HSE06@PBE predicts that a nanosheet of indium(II) telluride (at the lattice parameters of InSe) has a valence band maximum below the vacuum level of 5.34 eV.
DFT (PBE) predicts that a nanosheet of GeGaSbSe<sub>4</sub> has a valence band maximum below the vacuum level of 5.11 eV.
HSE06 hybrid DFT gives a nanosheet of PbPS<sub>3</sub> (ε<sub>biax</sub> = +4% in plane) a valence band maximum below the vacuum level of 6.65 eV.
DFT (PBEsol) gives a nanosheet of SnCdBi<sub>4</sub>Te<sub>8</sub> (remark: doubtful) a valence band maximum below the vacuum level of 5.29 eV.